DFT results

## CsCl-type RuSi (space group Pm-3m), at 4.5 GPa
GGA-PBEsol results
remark: doubtful: it includes the strain energy of another functional's geometry
H − H(P213): -38.43 meV/atom